DFT results

BiInSn (F-43m)
functional: DFT-HSE06
calculated band gap in the presence of spin-orbit coupling: 0.00 eV

Au<sub>8</sub>Pd<sub>2</sub>Sn (C2/m)
functional: DFT-r2SCAN
calculated band gap in the presence of spin-orbit coupling: 0.00 eV

AlIrRhTa (I-4m2)
functional: DFT-r2SCAN
calculated band gap in the presence of spin-orbit coupling: 0.00 eV

Au<sub>2</sub>Pd<sub>5</sub>Sc (Pbam)
functional: DFT-r2SCAN
calculated band gap in the presence of spin-orbit coupling: 0.00 eV

InSe<sub>4</sub>Y<sub>5</sub> (I4/m)
functional: DFT-HSE06
calculated band gap in the presence of spin-orbit coupling: 0.00 eV

Ir<sub>2</sub>PtRh (Pmm2)
functional: DFT-r2SCAN
calculated band gap in the presence of spin-orbit coupling: 0.00 eV

AuCTi<sub>2</sub> (R-3m)
functional: DFT-r2SCAN
calculated band gap in the presence of spin-orbit coupling: 0.00 eV

HfTa2Sb (Cmcm)
functional: DFT-r2SCAN
calculated band gap in the presence of spin-orbit coupling: 0.00 eV

Au<sub>8</sub>In<sub>3</sub>Sn (Cm)
functional: DFT-r2SCAN
calculated band gap in the presence of spin-orbit coupling: 0.00 eV

Br<sub>6</sub>CuPuRb (C2/c)
functional: r2SCAN+U+rVV10
calculated band gap in the presence of spin-orbit coupling: 0.13 eV

Fe6Rh5Ir (Immm)
functional: DFT-r2SCAN
calculated band gap in the presence of spin-orbit coupling: 0.00 eV

Y2AlSnC (P4/mmm)
functional: DFT-r2SCAN
calculated band gap in the presence of spin-orbit coupling: 0.00 eV

Bi<sub>4</sub>CeTh<sub>3</sub> (Cmmm)
functional: r2SCAN+rVV10
calculated band gap in the presence of spin-orbit coupling: 0.00 eV

RhIrSi (F-43m)
functional: DFT-r2SCAN
calculated band gap in the presence of spin-orbit coupling: 0.00 eV

CaIr4P3 (P4/mmm)
functional: DFT-r2SCAN
calculated band gap in the presence of spin-orbit coupling: 0.00 eV

NpSb (P4/mmm)
functional: r2SCAN+rVV10
calculated band gap in the presence of spin-orbit coupling: 0.00 eV

GaGeNaTe<sub>3</sub> (Cmcm)
functional: r2SCAN+rVV10
calculated band gap in the presence of spin-orbit coupling: 0.00 eV

Ba<sub>3</sub>Ca<sub>2</sub>O<sub>12</sub>SrW<sub>2</sub> (P1)
functional: DFT-HSE06
calculated band gap in the presence of spin-orbit coupling: 4.41 eV

ScHfTi2As2 (I4mm)
functional: DFT-r2SCAN
calculated band gap in the presence of spin-orbit coupling: 0.00 eV

CuGa2Te4 (I-42m)
functional: r2SCAN+rVV10
calculated band gap in the presence of spin-orbit coupling: 0.00 eV

CuNi<sub>5</sub>Pt<sub>2</sub> (I4/mmm)
functional: DFT-r2SCAN
calculated band gap in the presence of spin-orbit coupling: 0.00 eV

VRhPt14 (P4/mmm)
functional: DFT-r2SCAN
calculated band gap in the presence of spin-orbit coupling: 0.00 eV

Fe<sub>3</sub>GeSn (R-3m)
functional: DFT-r2SCAN
calculated band gap in the presence of spin-orbit coupling: 0.00 eV

CoIr<sub>5</sub>V<sub>6</sub> (C2/m)
functional: DFT-r2SCAN
calculated band gap in the presence of spin-orbit coupling: 0.00 eV